Simulation summary

[GGA-PBE] SnFeCa [#44]: lattice constant a = 4.654 Å, lattice constant b = 22.39 Å, lattice constant c = 7.831 Å
[HSE06 hybrid DFT] aluminum oxychloride, two-dimensional structure: calculated band gap = 7.48 eV
[GGA-PBE] silica [#15], -2.25% biaxial strain in the (001) plane: calculated band gap = 5.60 eV; vs observed: unstrained SiO2 (amorphous, fused silica): band gap 9.0 eV (298 K)
[mBJ] Ga2InN3 [R3], +0.8% uniaxial strain along [0001]: mean electron effective mass = 0.19 m_e